{"compound": "the fourth intermediate in the aqueous oxidation of the Si-H bond of SiHF2-H by HO2⁻", "system": "3 further explicit waters, etchant at 1 mol/L, multistep oxidation; at this point: adduct", "method": "B3LYP-D4/C-PCM", "Si-H bond distance (bond to the leaving group) [Å]": 1.489, "Si-O bond length (entering group) [Å]": 1.804, "angle between the newly formed bond and the leaving-group bond [deg]": 83}